NiMgP₂O₇ [Cc] by r2SCAN+U, with HSE06's ε∞ => largest longitudinal piezoelectric voltage coefficient 169.7 mV m/N
MoNb₂Se [P4/nmm], (001) slab by DFT-r2SCAN => surface energy 0.08 J/m2
CuBa₂O₃ [Cmcm] by r2SCAN+U => volume 17.0 Å³/atom
CaMnO3 [Cmcm] by r2SCAN+U => shear modulus 113 GPa, Young's modulus 279 GPa
BP [R3m] by DFT-HSE06 => magnetic moment 0.00 μB/atom
stannite CdCu₂SiTe₄ [I-42m], temperature: 600, bands: hse06, carriers: electrons, doping: 19 by perturbation theory (r2SCAN) => electronic permittivity, as AMSET was given it 10.8
KCsSb [P6₃/mmc] by r2SCAN+rVV10 => bulk modulus 17 GPa
CaGe2S2 [P-3m1] by r2SCAN+rVV10 => formation energy -1.10 eV/atom
GeSb₂ [P-3m1], (01-13) slab by r2SCAN+rVV10 => work function 4.51 eV
Nb₃Ti₂B₂ [Pmmn] by anisotropic Eliashberg theory in PBEsol => superconducting temperature by anisotropic Eliashberg theory 7.1 K
PaNTe [P4/nmm] by r2SCAN, intrinsic part, bands filled at 300 K => spin Hall conductivity in r2SCAN with the spin along its own flow 3 ħ/e S/cm, spin Hall conductivity in r2SCAN 11 ħ/e S/cm
CrLaS₃ [Pnma] by DFT-r2SCAN => electrons' distance to the next band at their edge 0.47 eV, holes' least distance to the next band, among the states near their edge 0.00 eV, hole mass in the lightest direction 0.41 mₑ, hole mass in the heaviest direction 2.96 mₑ, distance from the holes' edge to the other spin's 0.00 eV, holes' distance to the next band at their edge 0.08 eV
Th₂N₂S [P-3m1] by DFT-HSE06 => volume 19.2 Å³/atom
K8Ba4Y4Se11SI3Br [Pm] by DFT-r2SCAN => formation energy -2.01 eV/atom
Bi₃Cu₃ThLaBaSb [Cc] by r2SCAN+rVV10 => theoretical band gap 0.52 eV
hafnium germanate [Cmmm] by DD-r2SCANH with spin-orbit coupling => excess of the least direct gap over the band gap by DD-r2SCANH 0.00 eV